{"formula": "Li2MgThTe4", "sg": "P2/m", "xc": "DFT-HSE06", "ΔHf [eV/atom]": -1.20}
{"formula": "Cu3 Ta1", "sg": "P4/mmm", "xc": "DFT-r2SCAN", "ΔHf [eV/atom]": 0.09}
{"formula": "Sc2 Se1 Te2", "sg": "R-3m", "xc": "DFT (LDA)", "remark": "doubtful: it includes the strain energy of another functional's geometry", "ΔHf [eV/atom]": -1.32}
{"formula": "Co1 Ga2 Rh3", "sg": "P2/m", "xc": "SevenNet-l3i5 (machine-learned potential)", "ΔHf [eV/atom]": -0.43}